Simulation summary

Crystal; Symmetry; Method; Result
Mn3Ni4Zn; R-3m; r2SCAN meta-GGA; "interband ε2 (0.5 eV) 11; interband ε2 (0.75 eV) 14; interband ε2 (1 eV) 17; interband ε2 (1.25 eV) 17; interband ε2 (1.5 eV) 17; interband ε2 (2 eV) 13"
CuPtS2; Pmna; r2SCAN meta-GGA; "interband ε2 (3 eV) 8.1; interband ε2 (5 eV) 5.1"
ScAuZn11; C2/m; r2SCAN meta-GGA; "interband ε2 (0.5 eV) 90; interband ε2 (0.75 eV) 56; interband ε2 (1 eV) 42; interband ε2 (1.25 eV) 30; interband ε2 (1.5 eV) 28; interband ε2 (2 eV) 23"
Hf5NiSb3; P63/mcm; r2SCAN meta-GGA; "interband ε2 (3 eV) 14; interband ε2 (5 eV) 12"
Sr2RhZn5; I4mm; r2SCAN meta-GGA; "interband ε2 (0.5 eV) 71; interband ε2 (0.75 eV) 43; interband ε2 (1 eV) 32; interband ε2 (1.25 eV) 22; interband ε2 (1.5 eV) 23; interband ε2 (2 eV) 12"
Ca2NiSn3; Cm; r2SCAN meta-GGA; "interband ε2 (0.5 eV) 52; interband ε2 (0.75 eV) 44; interband ε2 (1 eV) 33; interband ε2 (1.25 eV) 23; interband ε2 (1.5 eV) 27; interband ε2 (2 eV) 20"
AuSbO3; C2/m; r2SCAN meta-GGA; "interband ε2 (3 eV) 0.42; interband ε2 (5 eV) 4.6"
sudovikovite (platinum(IV) selenide); -; r²SCAN+rVV10; "interband ε2 (0.5 eV) 2.1; interband ε2 (0.75 eV) 4.8; interband ε2 (1 eV) 11; interband ε2 (1.25 eV) 26; interband ε2 (1.5 eV) 34; interband ε2 (2 eV) 19"